DFT results

reaction Ru(tmm)(CO)3* → Ru(CH2C(CH)CH2)(CO)3* + H* on Ru(10-15) precovered with 2.4 tmm per nm², 1.69 nm² cell, tmm: trimethylenemethane by optB88-vdW//rev-vdW-DF2 (remark: the same calculation in rev-vdW-DF2 missed its lab check on clean surfaces' barriers; the barrier may be far too high, as the path may not begin at the reactant's lowest pose) => E_TS − E(gas-phase reactant) -1.92 eV, change in apparent activation energy relative to the clean surface, both measured from the gas phase 1.84 eV
NbF₅* → NbF₄* + F* step on Si-terminated NbSi₂(10-12) at a CH₃ precoverage of 6.5 nm⁻², surface cell area 1.53 nm² by rev-vdW-DF2 (remark: this method missed its lab check on clean surfaces' barriers; the surface itself rearranges; the layer rearranges into a higher form than its reference, and a lower one may exist; may include a further rebuilding of the surface; only an estimate, as no saddle converged) => E_TS − E(gas-phase reactant) 0.61 eV
bond-breaking step MoOCl₃* → MoCl₃* + oxygen adatom on molybdenum (110) with a preadsorbed CO density of 10.7 nm⁻², surface cell area 1.12 nm² by rev-vdW-DF2 (remark: this method missed its lab check on clean surfaces' barriers; the saddle has no imaginary mode on a rigid slab; an earlier saddle may be higher) => E_TS − E(gas-phase reactant) -1.04 eV, change in apparent activation energy relative to the clean surface, both measured from the gas phase 3.75 eV
reaction Ru(chd)(CO)3* → Ru(cyclo[CH2CHCHCHCHCH])(CO)3* + H* on Al-terminated RuAl(100) precovered with 6.2 CH3 per nm², 1.61 nm² cell, chd: 1,3-cyclohexadiene by RPBE//rev-vdW-DF2 (remark: the barrier may be too high, as the path starts above the reactants' lowest state) => E_TS − E(gas-phase reactant) 4.94 eV
the reaction Cu(hfac)(cod)* → Cu(hfac)* + cod* on Al-terminated θ-CuAl2(001) precovered with 1.6 hfac per nm², 1.83 nm² cell, cod: 1,5-cyclooctadiene, hfac: hexafluoroacetylacetonate by RPBE//rev-vdW-DF2 (remark: the barrier may be far too high, as the path may not begin at the reactant's lowest pose; the surface itself rearranges; the layer rearranges into a higher form than its reference, and a lower one may exist; further bonds break past the saddle) => E_TS − E(gas-phase reactant) 1.63 eV
surface CoH(PF₃)₄ splitting into CoH(PF₃)₃ and PF₃, all adsorbed, on Co/Si-terminated CoSi(100) precovered with 5.1 CH₃ per nm², surface cell area 1.56 nm² by rev-vdW-DF2 (remark: this method missed its lab check on clean surfaces' barriers; only an estimate, as no saddle converged) => E_TS − E(gas-phase reactant) 0.88 eV
bond-breaking step RhF₆* → RhF₅* + fluorine adatom on rhodium (111) with a preadsorbed CH₃ density of 6.0 nm⁻², surface cell area 1.01 nm² by rev-vdW-DF2 (remark: this method missed its lab check on clean surfaces' barriers; the search may have missed a lower arrangement of the layer; any barrier to entering the layer is left out) => E_TS − E(gas-phase reactant) -4.30 eV
reaction Co(iPr-dad)2* → Co(iPr-dad)* + iPr-dad* on Co/Si-terminated CoSi2(110), iPr-dad: 1,4-diisopropyl-1,4-diazabutadiene by RPBE//rev-vdW-DF2 => E_TS − E(gas-phase reactant) 1.99 eV
the reaction Ti(N(CH3)2)2Cl2* → Ti(N(CH3)2)2Cl* + Cl* on Si-terminated C54-TiSi2(111) precovered with 8.8 Si per nm², 1.36 nm² cell by RPBE//rev-vdW-DF2 (remark: DFT didn't follow the whole path) => E_TS − E(gas-phase reactant) 1.10 eV
the reaction Si3H8* → SiH3SiH2SiH2* + H* on Ru/Si-terminated CsCl-type RuSi(110) precovered with 2.1 tmm per nm², 0.97 nm² cell, tmm: trimethylenemethane by rev-vdW-DF2 (remark: this method missed its lab check on clean surfaces' barriers) => E_TS − E(gas-phase reactant) -2.44 eV, change in apparent activation energy relative to the clean surface, both measured from the gas phase 0.68 eV
reaction MoI₄* → MoI₃* + I* on Si-terminated tetragonal MoSi₂(112) precovered with 4.0 N(CH₃)₂ per nm², surface cell area 1.24 nm² by optB88-vdW//rev-vdW-DF2 (remark: the same calculation in rev-vdW-DF2 missed its lab check on clean surfaces' barriers; the saddle has no imaginary mode on a rigid slab; the layer rearranges into a higher form than its reference, and a lower one may exist) => E_TS − E(gas-phase reactant) 0.15 eV
SiHCl₃* dissociation into SiCl₃* and H* on Si-terminated TaSi₂(10-12) with 7.9 preadsorbed Cl atoms per nm², surface cell area 1.53 nm² by RPBE//rev-vdW-DF2 (remark: the surface itself rearranges; counts from the reactant's rearranged layer; the top may be too high, as its layer is in a higher form than the reactant's; may include a further rebuilding of the surface) => E_TS − E(gas-phase reactant) 2.79 eV